DFT results

Task: estimate the harmonic transition-state theory on r2SCAN+rVV10//rev-vdW-DF2 result for the reaction CN* → C* + N* on Ru(0001) precovered with 5.9 N per nm² (1.02 nm² cell) (remark: the same calculation in rev-vdW-DF2 missed its lab check on clean surfaces' barriers).
Answer: log10(k1/s⁻¹), forward step, T = 200 °C -13.3, log10(k1/s⁻¹), forward step, T = 300 °C -8.8, log10(k1/s⁻¹), forward step, T = 400 °C -5.6 and 300 °C reverse rate constant per site at unit coverages, log10(k/s⁻¹) -3.1

Task: estimate the harmonic transition-state theory on RPBE//rev-vdW-DF2 result for the reaction SiI2OCH(CH3)2* → CH3CH(CH3)O* + SiI2* on Si-terminated C49-TiSi2(021) (axes a < c < b).
Answer: log10(k1/s⁻¹), forward step, T = 200 °C 6.7, log10(k1/s⁻¹), forward step, T = 300 °C 7.7 and log10(k1/s⁻¹), forward step, T = 400 °C 8.5

Q: What does harmonic transition-state theory on rev-vdW-DF2 give for the reaction SiF3CH3* → SiF2CH3* + F* on Si-terminated Mo3Si(110) (remark: this method missed its lab check on barriers)?
A: The log10(k1/s⁻¹), forward step, T = 200 °C is 2.4, the log10(k1/s⁻¹), forward step, T = 300 °C is 4.1, the log10(k1/s⁻¹), forward step, T = 400 °C is 5.2, the 300 °C reverse rate constant per site at unit coverages, log10(k/s⁻¹) is 3.8 and the log₁₀ of the surface reaction probability per collision from the gas phase at 300 °C is -9.0.

Q: What does harmonic transition-state theory on optB88-vdW//rev-vdW-DF2 give for the reaction Ir(cyclo[CH2CHCHCHCHCH])(MeCp)* → Ir(MeCp)* + cyclo[CH2CHCHCHCHCH]* on Ir(211) (remark: the same calculation in rev-vdW-DF2 missed its lab check on barriers; a pose with a barely broken bond is lower; an earlier saddle may be higher)?
A: The log10(k1/s⁻¹), forward step, T = 200 °C is 12.9, the log10(k1/s⁻¹), forward step, T = 300 °C is 12.9 and the log10(k1/s⁻¹), forward step, T = 400 °C is 12.8.

Q: What does harmonic transition-state theory on rev-vdW-DF2 give for the H-transfer step from adsorbed CH3CH2CH2 to the Pt(111) surface, CH3CH2CH2* → CH3CH2CH* + H* (remark: this method missed its lab check on barriers)?
A: The log10(k1/s⁻¹), forward step, T = 200 °C is 6.8, the log10(k1/s⁻¹), forward step, T = 300 °C is 7.9, the log10(k1/s⁻¹), forward step, T = 400 °C is 8.6 and the 300 °C reverse rate constant per site at unit coverages, log10(k/s⁻¹) is 6.5.

Task: estimate the harmonic transition-state theory on r2SCAN+rVV10//rev-vdW-DF2 result for the bond scission of adsorbed Ru(C2H5)F4 that gives RuF4* and C2H5* on the Al-terminated (100) surface of RuAl (remark: the same calculation in rev-vdW-DF2 missed its lab check on barriers; only an estimate, as no saddle converged).
Answer: log10(k1/s⁻¹), forward step, T = 200 °C -2.7, log10(k1/s⁻¹), forward step, T = 300 °C 0.2, log10(k1/s⁻¹), forward step, T = 400 °C 2.3 and 300 °C reverse rate constant per site at unit coverages, log10(k/s⁻¹) -1.4

Task: estimate the harmonic transition-state theory on RPBE//rev-vdW-DF2 result for the reaction CH3NC(CH3)NCH2* + O* → CH3NC(CH3)NCH* + OH* on Co(0001).
Answer: common logarithm of the rate constant of the forward reaction in s⁻¹ per site, at 200 °C and unit coverages 3.5, common logarithm of the rate constant of the forward reaction in s⁻¹ per site, at 300 °C and unit coverages 5.2, common logarithm of the rate constant of the forward reaction in s⁻¹ per site, at 400 °C and unit coverages 6.4 and 300 °C reverse rate constant per site at unit coverages, log10(k/s⁻¹) 5.7

Task: estimate the harmonic transition-state theory on r2SCAN+rVV10//rev-vdW-DF2 result for the reaction CH3NH* → CH2NH* + H* on Rh(111) (remark: the same calculation in rev-vdW-DF2 missed its lab check on barriers; the slab's lower magnetic state isn't used).
Answer: log10(k1/s⁻¹), forward step, T = 200 °C 8.1, log10(k1/s⁻¹), forward step, T = 300 °C 8.9, log10(k1/s⁻¹), forward step, T = 400 °C 9.5 and 300 °C reverse rate constant per site at unit coverages, log10(k/s⁻¹) 6.3

Q: What does harmonic transition-state theory on r2SCAN+rVV10//rev-vdW-DF2 give for the reaction Rh(CH3NC(CH2)NCH3)(CO)2* → Rh(CO)2* + CH3NC(CH2)NCH3* on Si-terminated MnP-type RhSi(011) (axes b < a < c) (remark: the same calculation in rev-vdW-DF2 missed its lab check on barriers)?
A: The log10(k1/s⁻¹), forward step, T = 200 °C is 9.8, the log10(k1/s⁻¹), forward step, T = 300 °C is 10.4, the log10(k1/s⁻¹), forward step, T = 400 °C is 10.8 and the 300 °C reverse rate constant per site at unit coverages, log10(k/s⁻¹) is 7.6.

Task: estimate the harmonic transition-state theory on RPBE//rev-vdW-DF2 result for the reaction MoI2* + H* → MoI* + HI* on Si-terminated tetragonal MoSi2(112) (remark: the saddle has no imaginary mode on a rigid slab).
Answer: common logarithm of the rate constant of the forward reaction in s⁻¹ per site, at 200 °C and unit coverages -6.0, common logarithm of the rate constant of the forward reaction in s⁻¹ per site, at 300 °C and unit coverages -2.7, common logarithm of the rate constant of the forward reaction in s⁻¹ per site, at 400 °C and unit coverages -0.3 and 300 °C reverse rate constant per site at unit coverages, log10(k/s⁻¹) 11.8

Q: What does harmonic transition-state theory on rev-vdW-DF2 give for the bimolecular surface reaction of Al(CH3)2 and MoF6 adsorbates to Al(CH3)2F and MoF5 adsorbates on the (110) face of molybdenum (remark: this method missed its lab check on barriers; an adsorbed state has a lower form, perhaps behind a barrier; only an estimate, as no saddle converged)?
A: The common logarithm of the rate constant of the forward reaction in s⁻¹ per site, at 200 °C and unit coverages is 13.0, the common logarithm of the rate constant of the forward reaction in s⁻¹ per site, at 300 °C and unit coverages is 13.1 and the common logarithm of the rate constant of the forward reaction in s⁻¹ per site, at 400 °C and unit coverages is 13.1.

Task: estimate the harmonic transition-state theory on r2SCAN+rVV10//rev-vdW-DF2 result for the reaction star-C4* → CCC* + C* on Al/Ni-terminated NiAl(110) (star-C4: three bare carbon atoms around a fourth) (remark: the same calculation in rev-vdW-DF2 missed its lab check on barriers).
Answer: log10(k1/s⁻¹), forward step, T = 200 °C 5.9, log10(k1/s⁻¹), forward step, T = 300 °C 7.2, log10(k1/s⁻¹), forward step, T = 400 °C 8.1 and 300 °C reverse rate constant per site at unit coverages, log10(k/s⁻¹) -6.6